DFT results

Compound, Symmetry, Case, Method, Valence-band DOS effective mass md* from HSE06 [m_e]
Ge4Se3S, Pmn21, -, "HSE06 with spin-orbit coupling where it matters, at 300 K", 1.13
Zn2Be4SeS5, #8, -, "HSE06 with spin-orbit coupling where it matters, at 300 K", 0.79
CaPbS2, #227, carriers: holes, "HSE06 with spin-orbit coupling where it matters, at 300 K", 1.42
Ga3AlN4, #63, carriers: holes, "HSE06 with spin-orbit coupling where it matters, at 300 K", 2.33
wurtzite BeTe, -, -, "HSE06 with spin-orbit coupling where it matters, at 300 K", 0.37
Cu2MgSiTe4, #121, carriers: holes, "HSE06 with spin-orbit coupling where it matters, at 300 K", 0.59
Al2GeTe, #122, -, "HSE06 with spin-orbit coupling where it matters, at 300 K", 0.39
MgBe2N2, #164, -, "HSE06 with spin-orbit coupling where it matters, at 300 K", 1.85
Al2BiAs, I-42d, -, "HSE06 with spin-orbit coupling where it matters, at 300 K", 0.38
CdBeTe2, #9, -, "HSE06 with spin-orbit coupling where it matters, at 300 K", 0.47
CdZnBe2Te4, I-4, -, "HSE06 with spin-orbit coupling where it matters, at 300 K", 0.59
Be2SeS, #186, carriers: holes, "HSE06 with spin-orbit coupling where it matters, at 300 K", 0.54